{"compound": "ordered Zr0.2Ti0.8N", "space_group": "Immm, #71", "system": "oxygen replacing nitrogen (site 1 of 3), 10% O doping", "method": "r2SCAN", "density of states within about 0.4 eV of the Fermi level [states/eV per atom]": 0.401}
{"compound": "Y2CH2", "space_group": "P-3m1, #164", "system": "silicon replacing carbon, 1/6 substitution", "method": "r2SCAN", "density of states within about 0.4 eV of the Fermi level [states/eV per atom]": 0.184}
{"compound": "MoWTeS3", "system": "atomically thin sheet", "method": "optB88-vdW", "remark": "doubtful", "ionization potential [eV]": 4.94}
{"compound": "Zr3MoC4", "space_group": "C2/m", "system": "(010) surface, 4.9 Å film", "method": "PBEsol", "work function [eV]": 3.60}
{"compound": "Al2Ge2O7", "space_group": "C2/c", "system": "(001) surface, 4.6 Å film", "method": "PBE0@PBE", "ionization potential [eV]": 8.39}
{"compound": "cubic lutetium dihydride", "system": "neutral vacant lutetium site, 24-atom host supercell, H-rich regime", "method": "PBEsol", "formation energy [eV]": 1.50}
{"compound": "wurtzite AlN", "space_group": "P63mc", "system": "neutral Li interstitial, 36-atom cell, Al-rich", "method": "PBEsol", "formation energy [eV]": 3.84}
{"compound": "Hf3S2Se3Te", "space_group": "P3m1, #156", "system": "neutral lithium at an interstitial site, 36-atom cell, chemical potentials of the pure elements", "method": "LAK", "remark": "doubtful: it includes the strain energy of another functional's geometry", "formation energy [eV]": -1.19}
{"compound": "SnSi2O6(001) surface", "space_group": "C2/c, #15", "system": "10.2 Å thin film", "method": "PBEsol", "electron affinity [eV]": 5.95}
{"compound": "ordered Si0.5Ge0.5(100) surface", "space_group": "Pmma, #51", "system": "15.8-Å-thick slab passivated with hydrogen", "method": "revPBE", "ionization potential [eV]": 4.42}
{"compound": "NiCo4Fe2", "system": "(100) slab, ~10 Å thick, indexed on the ordered crystal's axes, outermost Co replaced by Mn", "method": "r2SCAN", "density of states within about 0.2 eV of the Fermi level [states/eV per atom]": 0.740, "spin polarisation near the Fermi level [%]": -63.38, "largest spin moment on one atom [μB]": 3.768}
{"compound": "Sn2GeN4", "space_group": "P2_1/m, #11", "method": "MACE-MPA-0+D3(BJ) (machine-learned potential)", "volume [Å³ per atom]": 15.3}
{"compound": "ordered MoS1.5Te0.5", "space_group": "P3m1, #156", "method": "r2SCAN", "theoretical widest gap near the Fermi level [eV]": 0.336, "theoretical gap between filled and empty levels [eV]": 0.336}
{"compound": "Mo2Ta2HfC5(110) surface", "space_group": "C2/m, #12", "system": "8.9 Å thin film", "method": "PBE", "mean distance to the nearest neighbour [Å]": 2.073, "distance between the film's outermost nuclei [Å]": 8.170, "shortest distance between two atoms [Å]": 1.877}
{"compound": "CrMo2WN4", "space_group": "P3m1, #156", "system": "neutral vacant chromium site, 32-atom supercell", "method": "PBEsol", "remark": "doubtful", "density of states within about 0.4 eV of the Fermi level [states/eV per atom]": 0.455}
{"compound": "wurtzite GaP", "space_group": "P63mc", "system": "(11-20) surface, 3.9 Å film", "method": "PBE", "surface energy [J/m²]": 0.53, "expt.": "GaP (zinc-blende, F-43m): surface energy 1.9 J/m² ((110) face)"}